Simulation summary

crystal & system & theory & remark & Zr 3d5/2 chemical shift relative to Zr bonded to 3 N and 5 C in gaseous cyclopentadienyltris(dimethylamido)zirconium [eV] \\
\hline
hydroxylated (-111) surface of monoclinic ZrO2 with 4.5 bridging OH groups per nm² & Zr atom (bonded to 3 N and 2 C, and to 2 O of the surface) of intact adsorbed ZrCp(NMe2)3, 0.75 nm⁻² coverage & PBEsol ΔSCF on r2SCAN+rVV10 geometries & not checked against measurements; partly dissociated, with a bond stretched by over 18%; a bond of the surface opens; less sure for a transition metal in a compound & 0.19 \\